- substitutional Cl at the Rh site of the Σ5 (310)[001] symmetric tilt grain boundary in CsCl-type RhAl, one solute atom per 0.84 nm²: r2SCAN (remark: not checked against measurements) segregation energy from a substitutional site in bulk RhAl (negative if bound) (most stable site) -2.57 eV